Calculated properties

With DFT-PBEsol, we obtain for the (112̄0) surface plane of burnt lime (space group P6₃/mmc, No. 194) (9.9 Å thin film) an E_surf of 0.83 J m⁻². Measurements on CaO (Fm-3m) find a mean surface energy of 1.37 J/m² (296 K, surface enthalpy from heat of dissolution of powder, heat of solution calorimetry).